Calculated properties

Within r2SCAN+rVV10, the etch step *Ga + *OH + HI(g) → *Ga-I + H2O(g) (HI turning OH into H2O) on β-Ga2O3(010) hydroxylated to 5.8 terminal OH and 5.8 bridging OH per nm² (1.37 nm² surface cell) is found to have a zero-point correction to the adsorption energy before reaction of 0.03 eV and a zero-point correction to the reaction energy (from the separated reactants to the separated products) of 0.05 eV.
the intermediate in the aqueous cleavage of the Si-Br bond of Si(SiH3)3-Br (a cluster model of silicon after a halogen's etch) by HF (4 further explicit waters, etchant at 1 mol/L, associative path; at this point: adduct) was studied in B3LYP-D4/C-PCM, where its Si-Br distance (bond to the leaving group) equals 2.872 Å, its Si-F distance (new bond) equals 1.749 Å and its angle between the new bond and the bond to the leaving group equals 180 degrees.
Within HSE06-D3(BJ) on r2SCAN+rVV10 geometries, a bilayer of PtSSe (S-Pt-Se from the bottom) on PtSe2 in AbC AcB stacking (stacking listed bottom to top, anions in uppercase, layers strained to a common in-plane lattice constant) (remark: not checked against measurements) is found to have an electrostatic potential step (vacuum above minus below) of 709.8 mV.
Within HSE06-D3(BJ)//r2SCAN+rVV10 with a CCSD(T) cluster correction, the reaction O-H* + VCl4 → O-VCl3* + HCl (first ligand exchange) on hydroxylated (101) surface of α-cristobalite SiO2, 4.9 OH nm⁻², all single silanols (1.63 nm² surface cell) (remark: r2SCAN+rVV10 missed its lab check on barriers) is found to have an activation barrier (from the adsorbed state) of 0.73 eV, a reverse barrier (from the adsorbed products) of 0.49 eV and an overall barrier (largest rise from any state to a later one, desorption included) of 0.73 eV.
Within r²SCAN, an O atom (bonded to 1 In and 2 Ga; to 3 Ga without the defect; 3.89 Å from the defect) at an O vacancy (charge 0; the missing O was bonded to 2 In and 1 Ga; nearest metals Ga at 1.6 Å, In at 1.7 Å, In at 2.7 Å, In at 2.9 Å and Ga at 3.4 Å) in amorphous In-Ga mixed oxide with a molar In-to-Ga ratio of 1:2 (remark: not checked against measurements; a learned potential made the glass; with the core hole its sign may differ) is found to have an initial-state O 1s binding-energy shift (relative to its element's mean in the defect-free film) of -0.19 eV and an initial-state O 1s binding-energy shift (relative to the same atom without the defect) of -0.09 eV.
Within harmonic transition-state theory on rev-vdW-DF2, the reaction Cu(CH3CH(CH2)CH3)* + H* → Cu* + CH3CH(CH3)CH3* on Al/Cu-terminated θ-CuAl2(101) (remark: this method missed its lab check on barriers; a bond is so stretched that an adsorbate may be little more than its pieces; the barrier may be far too high, as the path may not begin at the reactant's lowest pose; the path may not begin at the reactant's pose) is found to have a log10 of the forward rate constant in s⁻¹ (200 °C, per site at unit coverages) of 2.8, a log10 of the forward rate constant in s⁻¹ (300 °C, per site at unit coverages) of 4.6 and a log10 of the forward rate constant in s⁻¹ (400 °C, per site at unit coverages) of 5.9.
the reaction Ru(cyclo[CH2CHCHCHCHCH])(cymene)* → Ru(cymene)* + cyclo[CH2CHCHCHCHCH]* on Ru(10-11) (cymene: p-cymene) was studied in harmonic transition-state theory on RPBE//rev-vdW-DF2 (remark: only an estimate, as no saddle converged), where its log10 of the backward rate constant in s⁻¹ (300 °C, per site at unit coverages) equals -0.4.
Within r²SCAN, an additional Ru atom in organosilicate glass (SiCOH) with a 25% fraction of CH2 bridging groups (in charge state 0, mean value across supercells) (remark: the glass is a bond-switching model) is found to have a Bader charge of Ru (at the transition state of migration) of 0.29 e and a strain energy of the glass (at the transition state of migration) of 2.73 eV.
the reaction BH3* → BH2* + H* on Rh(211) precovered with 1.7 hfac per nm² (1.78 nm² cell, hfac: hexafluoroacetylacetonate) was studied in harmonic transition-state theory on RPBE//rev-vdW-DF2 (remark: the layer has a lower arrangement that the search missed; the search may have missed a lower arrangement of the layer), where its log10 of the forward rate constant in s⁻¹ (200 °C) equals 11.8, its log10 of the forward rate constant in s⁻¹ (300 °C) equals 12.2, its log10 of the forward rate constant in s⁻¹ (400 °C) equals 12.5 and its log10 of the backward rate constant in s⁻¹ (300 °C, per site at unit coverages) equals 9.1.
Within r²SCAN, substitutional C on the O site near the amorphous Al2O3/bixbyite In2O3(001) interface (in bixbyite In2O3, 6.2 Å from interface 1) (remark: one site in one model; a nearby site is lower; a lower state of another sort isn't counted; includes a wider rearrangement of the stack; an unsure charge correction; its depth differs with its charge; the same calculation in HSE06 missed its lab check) is found to have a transition level above valence band of bixbyite In2O3 (+6/+4) of 1.48 eV.
Within r²SCAN, SiC (polytype 3C, space group F-43m, dopant V, Si-site dopant occupancy 6.25%, concentration 3.0×10²¹ cm⁻³) (non-SOC calculation, ordered array of charge-neutral dopants, undoped r2SCAN cell parameters, dopant point group -42m) (remark: not checked against measurements; another form is close in energy, and other methods may prefer it) is found to have a magnetic moment per dopant of 1 μB, a magnetic moment on V of 0.96 μB and a magnetic moment on V's neighbors of -0.08 μB.
N incorporated on the O sublattice (NO) in monoclinic O2Zr (P21/c) (O sublattice position coordinated by 3 Zr atoms, mean separation 2.09 Å, total spin magnetization 0 μB (charge state +3), 1 μB (charge state +2), metastable state of the +3 defect) was studied in HSE (remark: one charge is never the lowest (negative U); a lower electronic state was found; the host also self-traps holes; such energies were too low in their lab check), where its vertical photoionization energy (hole release from charge +3) equals 2.14 eV.